Simulation summary

Q: What does r²SCAN give for Ti4AlCO2 [P6_3/mmc, hexagonal]?
A: The Re(ε) at 633 nm is -3.5 and the dielectric loss factor ε″ at 633 nm wavelength is 20.

Task: estimate the r²SCAN result for iridium-193 Mössbauer spectra of Nb2RhIr5 [Pbam, orthorhombic].
Answer: mean isomer shift δ with respect to metallic iridium 0.65 mm/s

Task: estimate the r²SCAN+rVV10 result for NbNi2Se3 [P2_1/m, monoclinic].
Answer: formation enthalpy -0.63 eV per atom

Task: estimate the r²SCAN result for marcasite-type nickel diantimonide (remark: metallic, and in good metals electrons carry most of the heat).
Answer: κel at 300 K from the Wiedemann–Franz relation 54 W m⁻¹ K⁻¹, ratio of bulk modulus to shear modulus 1.97, longitudinal elastic wave velocity (vl) 4.51 km/s, transverse elastic wave velocity vt 2.48 km/s, average speed of sound 2.77 km/s, θD 298 K and minimum phonon thermal conductivity 0.69 W m⁻¹ K⁻¹

Task: estimate the r²SCAN+rVV10 result for C8H8AgN3O3 [P-1, triclinic].
Answer: bandgap pressure coefficient αP -9.4 meV/GPa, computed bandgap volume deformation potential αV 0.18 eV, computed volume deformation potential of the minimum direct band gap 0.18 eV and bulk modulus under hydrostatic loading 19.5 GPa

Q: What does r²SCAN give for Cs3K2NpO6 [C2/m]?
A: The computed direct band gap with SOC is 1.25 eV.

Q: What does r²SCAN give for Ti8C3As2N3 [P-3m1, trigonal]?
A: The electric field gradient (EFG) Vzz at arsenic nuclei is -9.84 ×10²¹ V/m², the arsenic electric field gradient (EFG) asymmetry parameter is 0.00, the As quadrupolar coupling constant CQ (absolute value) is 74.0 MHz and the max. NQR freq. (As) is 37.0 MHz.

Q: What does r²SCAN give for Re5Co2P12 [Pnnm, orthorhombic]?
A: The mean Bader atomic volume of rhenium is 14.4 Å^3, the mean Bader atomic volume of cobalt is 9.7 Å^3 and the mean Bader atomic volume of phosphorus is 14.8 Å^3.